DFT results

A pair made of a tantalum dopant on a hafnium site and an yttrium dopant on a zirconium site in HfO4Zr (Pc) (polar orthorhombic phase, Hf and Zr in alternate (001) planes, charge +1, spin 1/2, about C1 symmetry, nucleus: Zr with 7 O at 1.98 to 2.32 Å, 3.1 Å from the atom with the most spin) was studied in r2SCAN on HSE06 geometries (remark: a lower, rearranged state exists; the isotropic part is numerically unsure by about 3 MHz; the isotropic part lacks core polarization; in a test radical the isotropic part was over 25% off the all-electron value), where its a_iso(⁹¹Zr) equals 2.59 MHz. A pair made of a chlorine dopant on an oxygen site and a lanthanum dopant on a zirconium site in monoclinic O2Zr (P21/c) (charge -1, spin 1/2, on the O site with 3 Zr at a mean 2.09 Å, about C1 symmetry, nucleus: Zr with 7 O at 2.06 to 2.30 Å, 3.09 Å from the atom with the most spin) was studied in DD-PBE0 on HSE06 geometries (remark: hardly checked against measurements for such a metal; much of the isotropic part may be the PAW potential's error; the isotropic part is numerically unsure by about 3 MHz; the orbital term is left out, and may be large; the isotropic part lacks core polarization), where its a_iso(⁹¹Zr) equals 35.9 MHz. A pair made of a zirconium dopant on a hafnium site and an oxygen-site vacancy in baddeleyite-type HfO2 (charge +1, spin 1/2, on the O site with 3 Hf at a mean 2.08 Å, about C1 symmetry, nucleus: Zr with 6 O at 2.03 to 2.24 Å, part of the defect and with the most spin) was studied in PBEsol on HSE06 geometries (remark: the isotropic part is numerically unsure by about 3 MHz; the isotropic part lacks core polarization), where its a_iso(⁹¹Zr) equals -91.2 MHz.